- Ir(111), with a quarter layer of O in fcc hollows (2×2), surface Ir atom (bonded to 9 Ir, and to C of the adsorbate; 1.1 Å below the adsorbate-free surface's top heavy atom) beside the adsorbed product of the step Ru(EtCp)2 → C14H17Ru* + H* (Ru(EtCp)2 dissociates at a C-H bond of an ethyl's CH3), coverage 0.98 per nm²: RPBE ΔSCF on r2SCAN+rVV10 geometries (remark: its lab check passed, but had no case like this; the product may have lower forms) core-level Ir 4f7/2 binding energy (from the Fermi level, calibrated to one measured line) 60.36 eV, core-level Ir 4f7/2 binding-energy shift (relative to the substrate's own line) -0.45 eV